DFT results

free-standing (-111) slab of monoclinic (P21/c) Hf0.5Zr0.5O2 with 6 cation layers, layered Hf/Zr ordering, 2 adsorbed H2O per face, 44 Å² surface cell
functional: r2SCAN+rVV10
remark: not checked against measurements
tensile (+) or compressive (−) surface stress along the cell's 6.73 Å axis: 1.82 N/m
surface stress τ transverse to the 6.73 Å unit-cell edge (τ > 0 tensile): 2.14 N/m
shear surface stress along the 6.73 Å cell edge (absolute value): 0.64 N/m